First-principles data

Task: estimate the DFT (LDA) result for SrMg2Y in P4/mmm.
Answer: average volume per atom 29.1 Å³ per atom

Task: estimate the DFT-r2SCAN result for MoCs2F5 in P4/mmm (+0.75% isotropic strain within the (001) plane) (remark: not the ground state).
Answer: net magnetization 0.38 Bohr magnetons per atom

Q: What does SevenNet-l3i5 (machine-learned potential) give for CaSe2 in Cmcm?
A: The ΔH_f is -1.28 eV atom⁻¹.

Task: estimate the DFT-PBEsol result for Pt8MoCr in P4/m.
Answer: lowest zone-center optical phonon frequency (negative if imaginary) 85.07 1/cm

Q: What does r2SCAN+D3(BJ) give for IrLiTe2 in R-3m?
A: The ΔH_f is -0.50 eV atom⁻¹.

Task: estimate the DFT-PBEsol result for VWGe2Si2 in Cm.
Answer: speed of sound (longitudinal, polycrystalline) 6.651 km/s, transverse elastic wave velocity in the polycrystal 4.146 km/s and θ_D from elastic constants 567.6 K

Q: What does MACE-MPA-0 (machine-learned potential) give for TaNbCo2Si2 in P-4m2?
A: The bulk modulus is 199 GPa.

Task: estimate the DFT-PBEsol result for Cd2YLa in Fm-3m.
Answer: θ_D from elastic constants 188.0 K

Task: estimate the r2SCAN+SOC result for Zr5TiC3 in R3.
Answer: ΔH_f -0.71 eV atom⁻¹

Task: estimate the DFT-r2SCAN result for Pt2Mo-type Ni2Mo (-4.5% isotropic strain within the (001) plane).
Answer: average volume per atom 11.5 Å³ per atom

Task: estimate the sX-LDA result for PbSeS in Pmn21 (remark: doubtful: the cell and its end members may not have kept one structure).
Answer: excess enthalpy over a mechanical mixture of Pnnm PbSe2 and Pnnm PbS2 11.09 meV/atom

Task: estimate the DFT (LDA) result for Mg2Be2OTe3 in P-4m2.
Answer: electron effective mass 0.29 mₑ